Calculated properties

| Compound | Symmetry | Case | Functional | Remark | Result |
|---|---|---|---|---|---|
| wurtzite GaN | P63mc | vacancy of N, net spin 0 μB at charge +1 and 1 μB at charge 0 | r2SCAN | one charge would lose its carrier to a band; such values missed their lab check | energy released on relaxing charge state +1 from the equilibrium geometry of charge state 0 to its own 0.73 eV; HR factor, q = +1, starting at the q = 0 geometry 26; effective mode energy in charge state +1, one-dimensional +1/0 configuration coordinate 24 meV; effective mode energy in charge state 0, one-dimensional +1/0 configuration coordinate 24 meV; emission linewidth at 0 K for hole capture by the 0 charge state 0.39 eV |
| beta-silicon nitride | P63/m, hexagonal | selenium replacing nitrogen (Se_N), at the N site with 3 Si neighbors (average distance 1.74 Å), spin moment 1 μB in the -2 charge state and 0 μB in the -3 charge state | DD-r2SCAN | it has rearranged away from the named sites; one charge is never the lowest (negative U); such values missed their lab check | energy released on relaxing charge state -2 from the equilibrium geometry of charge state -3 to its own 1.51 eV; energy released on relaxing charge state -3 from the equilibrium geometry of charge state -2 to its own 1.10 eV |
| monoclinic HfO2 | P21/c | N on O's site, on the O site with 3 Hf neighbours at a mean 2.08 Å, net spin 0 μB at charge +3 and 1 μB at charge +2, in a metastable form at charge +2 | DD-r2SCAN | one charge is never the lowest (negative U); a lower electronic state was found; such values missed their lab check | energy released on relaxing charge state +3 from the equilibrium geometry of charge state +2 to its own 2.00 eV; energy released on relaxing charge state +2 from the equilibrium geometry of charge state +3 to its own 4.24 eV |
| 4H-silicon carbide | P63mc, hexagonal | interstitial molybdenum atom (Mo_i), net spin moment: 1 μB for charge +1, 0 μB for charge 0 | HISS | such values missed their lab check | energy released on relaxing charge state +1 from the equilibrium geometry of charge state 0 to its own 0.42 eV; HR factor, q = +1, starting at the q = 0 geometry 8.0; effective mode energy in charge state +1, one-dimensional +1/0 configuration coordinate 46 meV; energy released on relaxing charge state 0 from the equilibrium geometry of charge state +1 to its own 0.38 eV; HR factor, q = 0, starting at the q = +1 geometry 6.9; effective mode energy in charge state 0, one-dimensional +1/0 configuration coordinate 48 meV |
| bixbyite indium oxide | - | copper replacing indium (Cu_In), In site, CN = 6 (O), d_avg = 2.19 Å, M = 2 μB (q = 0), 1 μB (q = -1), metastable at q = 0 | r2SCAN | such values missed their lab check | energy released on relaxing charge state 0 from the equilibrium geometry of charge state -1 to its own 0.77 eV; HR factor, q = 0, starting at the q = -1 geometry 19; effective mode energy in charge state 0, one-dimensional 0/-1 configuration coordinate 33 meV; energy released on relaxing charge state -1 from the equilibrium geometry of charge state 0 to its own 0.82 eV; HR factor, q = -1, starting at the q = 0 geometry 23; effective mode energy in charge state -1, one-dimensional 0/-1 configuration coordinate 30 meV |
| alpha-quartz silica | - | complex of arsenic replacing silicon and an interstitial hydrogen atom (As_Si–H_i), overall spin moment 1 μB when the defect charge is -1, 0 μB when it is -2, metastable arrangement when it is -1 | HSE06 | one charge is never the lowest (negative U); the pair isn't bound at some charges; such values missed their lab check | energy released on relaxing charge state -1 from the equilibrium geometry of charge state -2 to its own 1.86 eV; HR factor, q = -1, starting at the q = -2 geometry 51; effective mode energy in charge state -1, one-dimensional -1/-2 configuration coordinate 32 meV; energy released on relaxing charge state -2 from the equilibrium geometry of charge state -1 to its own 1.91 eV; HR factor, q = -2, starting at the q = -1 geometry 71; effective mode energy in charge state -2, one-dimensional -1/-2 configuration coordinate 23 meV |
| monoclinic IGZO | P2/m, monoclinic | complex of lithium replacing zinc and an oxygen-site vacancy (Li_Zn–V_O), cation-ordered model, O sublattice site surrounded by 3 In + 1 Zn at 2.12 Å on average, spin moment 0 μB at charge +1 and 1 μB at charge 0, higher-energy local minimum at charge +1 | DD-r2SCAN | one charge is never the lowest (negative U); such values missed their lab check | energy released on relaxing charge state +1 from the equilibrium geometry of charge state 0 to its own 1.10 eV; HR factor, q = +1, starting at the q = 0 geometry 46; effective mode energy in charge state +1, one-dimensional +1/0 configuration coordinate 20 meV; effective mode energy in charge state 0, one-dimensional +1/0 configuration coordinate 20 meV; emission linewidth at 0 K for hole capture by the 0 charge state 0.44 eV |
| monoclinic zirconia | P21/c, monoclinic | interstitial hydrogen atom (H_i), net spin moment: 0 μB for charge +1, 1 μB for charge 0 | DD-r2SCAN | one charge is never the lowest (negative U); from an extrapolated curve; such values missed their lab check | energy released on relaxing charge state 0 from the equilibrium geometry of charge state +1 to its own 0.74 eV; HR factor, q = 0, starting at the q = +1 geometry 15 |
| diamond cubic Si | Fd-3m | interstitial Cd, net spin 1 μB at charge +1 and 0 μB at charge 0, in a metastable form at charge +1 | r2SCAN | one charge is never the lowest (negative U); one charge would lose its carrier to a band; from an extrapolated curve; such values missed their lab check | energy released on relaxing charge state +1 from the equilibrium geometry of charge state 0 to its own 0.20 eV |
| zinc-blende gallium phosphide | - | gold replacing gallium (Au_Ga), net spin moment: 2 μB for charge 0, 1 μB for charge -1 | HISS | the spin is unsure; such values missed their lab check | energy released on relaxing charge state 0 from the equilibrium geometry of charge state -1 to its own 0.17 eV; HR factor, q = 0, starting at the q = -1 geometry 11; effective mode energy in charge state 0, one-dimensional 0/-1 configuration coordinate 14 meV; energy released on relaxing charge state -1 from the equilibrium geometry of charge state 0 to its own 0.17 eV; HR factor, q = -1, starting at the q = 0 geometry 10; effective mode energy in charge state -1, one-dimensional 0/-1 configuration coordinate 15 meV |
| beta-gallium oxide | - | interstitial carbon atom (C_i), overall spin moment 1 μB when the defect charge is +3, 0 μB when it is +2, metastable arrangement when it is +3 | DD-r2SCAN | one charge is never the lowest (negative U); such values missed their lab check | energy released on relaxing charge state +3 from the equilibrium geometry of charge state +2 to its own 1.85 eV; energy released on relaxing charge state +2 from the equilibrium geometry of charge state +3 to its own 2.56 eV |
| cubic carbon | Fd-3m, cubic | interstitial hydrogen atom (H_i), net spin moment: 0 μB for charge +1, 1 μB for charge 0 | r2SCAN | such values missed their lab check | energy released on relaxing charge state +1 from the equilibrium geometry of charge state 0 to its own 0.16 eV; HR factor, q = +1, starting at the q = 0 geometry 2.3; effective mode energy in charge state +1, one-dimensional +1/0 configuration coordinate 70 meV; energy released on relaxing charge state 0 from the equilibrium geometry of charge state +1 to its own 0.71 eV; HR factor, q = 0, starting at the q = +1 geometry 6.2; effective mode energy in charge state 0, one-dimensional +1/0 configuration coordinate 114 meV |
| zinc-blende GeSi | - | germanium-site vacancy (V_Ge), chemically ordered alloy, total spin moment of 1 μ_B in the -1 charge state and 2 μ_B in the -2 charge state | DD-r2SCAN | the same atoms are lower as another defect; the spin is unsure; such values missed their lab check | energy released on relaxing charge state -1 from the equilibrium geometry of charge state -2 to its own 0.16 eV; HR factor, q = -1, starting at the q = -2 geometry 12; effective mode energy in charge state -1, one-dimensional -1/-2 configuration coordinate 13 meV; energy released on relaxing charge state -2 from the equilibrium geometry of charge state -1 to its own 0.17 eV; HR factor, q = -2, starting at the q = -1 geometry 15; effective mode energy in charge state -2, one-dimensional -1/-2 configuration coordinate 11 meV |
| HfZrO4 | Pc | Ga on Hf's site, net spin 1 μB at charge -2 and 0 μB at charge -3 | HISS | one charge is never the lowest (negative U); the same atoms are lower as another defect; such values missed their lab check | energy released on relaxing charge state -2 from the equilibrium geometry of charge state -3 to its own 1.59 eV; HR factor, q = -2, starting at the q = -3 geometry 35; effective mode energy in charge state -2, one-dimensional -2/-3 configuration coordinate 41 meV; energy released on relaxing charge state -3 from the equilibrium geometry of charge state -2 to its own 1.16 eV; HR factor, q = -3, starting at the q = -2 geometry 33; effective mode energy in charge state -3, one-dimensional -2/-3 configuration coordinate 29 meV |
| hexagonal La2O3 | P-3m1 | vacancy of La, net spin 1 μB at charge 0 and 0 μB at charge -1, in a metastable form at charge 0 | HSE06 | the same atoms are lower as another defect; from an extrapolated curve; such values missed their lab check | energy released on relaxing charge state 0 from the equilibrium geometry of charge state -1 to its own 1.05 eV; HR factor, q = 0, starting at the q = -1 geometry 41 |
| alpha-alumina | R-3c, rhombohedral | interstitial gold atom (Au_i), overall spin moment 0 μB when the defect charge is +1, 1 μB when it is 0, metastable arrangement when it is 0 | HSE06 | one charge is never the lowest (negative U); it has rearranged away from the named sites; from an extrapolated curve; such values missed their lab check | energy released on relaxing charge state 0 from the equilibrium geometry of charge state +1 to its own 1.48 eV; HR factor, q = 0, starting at the q = +1 geometry 43 |